First-principles data

crystal; space group; functional; remark; result
ordered In0.5Ga0.5P; P-4m2, tetragonal; revPBE+D3(BJ); doubtful: it includes the strain energy of another functional's geometry; formation energy from the elements -0.23 eV per atom
GeSi2O6; C222; PBE; -; electron effective mass m* 0.54 m_e